DFT results

| crystal | system | functional | remark | ΔE_tot w.r.t. the polar polymorph [meV per 5-atom cell] |
|---|---|---|---|---|
| monolayer α-In2Se3-type Ga2S2Se whose planes run S, Ga, Se, Ga, S from the bottom | AbCaB stacking with sixfold metals and central anion centred, polar-form lattice | HSE06 on r2SCAN+rVV10 geometries | not checked against measurements | 360.53 |
| α-In2Se3-type monolayer of GaInSe2Te with Se-Ga-Te-In-Se stacking from the bottom | the polar form is the one with its fourfold metal below, in a form with one fourfold metal, as in the polar form, but sheared, on its own relaxed lattice | DFT (LDA) | not checked against measurements; rough, as the gap is nearly or fully closed; the gap closes away from the polar form, so it's sensitive to the k-mesh | -1.54 |